Simulation summary

TlInF6 (space group R-3) by r²SCAN → bulk modulus B 27 GPa
KCdCl2Br (space group P4/mmm, #123) by PET-OMAD-S+D3(BJ) (machine-learned potential) → bulk modulus B 35 GPa
Nb4W2RuCu (space group R-3m, #166) by GGA-PBEsol → bulk modulus B 231 GPa
MgZrPdCd (space group F-43m, #216) by r²SCAN → bulk modulus B 106 GPa
Nb2Co8NiTi (space group P3m1) by SevenNet-0 (machine-learned potential) → bulk modulus B 194 GPa
SrAg2F8 (space group I422) by PET-MAD-S 1.6 (machine-learned potential) → bulk modulus B 31 GPa
YAgAl (space group P-6m2, #187) by GGA-PBEsol → bulk modulus B 81 GPa
CoRu6 (space group R-3m) by MACE-MPA-0 (machine-learned potential) → bulk modulus B 290 GPa
Co5Ni3Pd2 (space group Amm2) by EAM (force field) → bulk modulus B 168 GPa
Sr4CdS5 (space group I4/mmm, #139) by GGA-PBEsol → bulk modulus B 55 GPa
CsAuHgSe2 (space group Cmme) by r²SCAN → bulk modulus B 18 GPa
Co5CuAl4 (space group P4/mmm, #123) by GGA-PBEsol → bulk modulus B 196 GPa
SrNiTeO6 (space group P312, #149) by MACE-MPA-0+D3(BJ) (machine-learned potential) → bulk modulus B 101 GPa
MoCo (space group Pm-3m) by r²SCAN (remark: not the ground state) → bulk modulus B 238 GPa
Sr2Co4CuSb3 (space group P-4m2, #115) by SevenNet-l3i5 (machine-learned potential) → bulk modulus B 75 GPa
Sc5Si4 (space group C2/m, #12) by GGA-PBEsol → bulk modulus B 99 GPa
Zr3W (space group Immm, #71) by GGA-PBEsol → bulk modulus B 115 GPa
MnAu5 (space group Cmmm, #65) by GGA-PBEsol → bulk modulus B 163 GPa
KBaBi (space group P-62m) by GGA-PBEsol → bulk modulus B 22 GPa
Pb2NbIrO6 (space group Fm-3m, #225) by LDA → bulk modulus B 220 GPa
Ba2Li2HfS5 (space group C2/m, #12) by GGA-PBEsol → bulk modulus B 46 GPa
La6In2N (space group Fm-3m) by GGA-PBEsol → bulk modulus B 43 GPa
rock salt indium monotelluride, at 1.5 gigapascals by PET-MAD-S 1.6 (machine-learned potential) → bulk modulus B 44 GPa; vs observed: InTe (6-coordinate, Fm-3m) at ambient pressure: bulk modulus 69.7 GPa
Zn2CdTe3 (space group Cmc2_1, #36) by Stillinger-Weber (force field) → bulk modulus B 49 GPa
niobium carbide (space group F-43m, #216) by PET-MAD-S 1.6 (machine-learned potential) → bulk modulus B 202 GPa; vs observed: NbC (Fm-3m): bulk modulus 300 GPa (ultrasonic)
Ti4CdSiC2 (space group P-6m2) by HSE06 → bulk modulus B 150 GPa
Sc2RuNi (space group P4/mmm, #123) by GGA-PBEsol → bulk modulus B 137 GPa
MnNiSb2 (space group P-3m1, #164) by r²SCAN (remark: not the ground state) → bulk modulus B 80 GPa
ordered WGe0.5Si1.5 (space group Cm, #8) by PET-OMAD-S (machine-learned potential) → bulk modulus B 208 GPa
MgZnSe2 (space group P3m1) by PET-MAD-S 1.6 (machine-learned potential) → bulk modulus B 53 GPa
CaMg5GaSn (space group C2/c, #15) by GGA-PBEsol → bulk modulus B 41 GPa
Fe3GaCd2 (space group P4/mmm, #123) by MACE-MPA-0 (machine-learned potential) → bulk modulus B 117 GPa